Computed values

| Compound | Symmetry | Case | Functional | Result |
|---|---|---|---|---|
| Ru | No. 194 | kink in the densely packed steps, which alternate between type A and type B, on the (0001) facet, no reconstruction, ($\bar{1}$ 3 $\bar{2}$ 18) vicinal surface with 8.4 Å wide terraces and a kink-kink distance of 6.7 Å, average of A- and B-type steps, average for 8-fold coordinated Ru atoms (neighbors within 3.15 Å) | PBEsol | outward displacement from the bulk site (normal to the vicinal surface) -0.11 Å; mean change in its bond lengths from the bulk -1.6 %; centre of its occupied d states (relative to the Fermi level) -2.65 eV |
| WSi$_{2}$ | No. 139 | (103) slab, crystal structure C11b, slab thickness 16.2 Å, surface cell 1×1 (relaxed), layer spacing at the cut 2.00 Å, W+Si termination on each side, W site 2.04 Å below the top atom | r2SCAN | outward displacement from the bulk site 0.03 Å; lateral displacement from the bulk site 0.03 Å; Bader charge 0.13 e; shortest W-Si distance 2.599 Å |